- amorphous form of InGaZnO$_{4}$, O atom (bonded to 2 Ga and 1 Zn; 3.86 Å from the defect) at interstitial H (charge -1; as a hydroxyl; nearest metals Zn at 2.2 Å, Ga at 2.2 Å, Ga at 2.6 Å, Zn at 2.8 Å and In at 3.1 Å): HSE06 on r2SCAN geometries (remark: such values missed their lab check; a learned potential made the glass; metals trap two of the electrons, and in HSE06 such forms are almost never as stable as charge +1; includes a lasting rearrangement of the glass) quadrupole coupling C_Q of ¹⁷O 4.95 MHz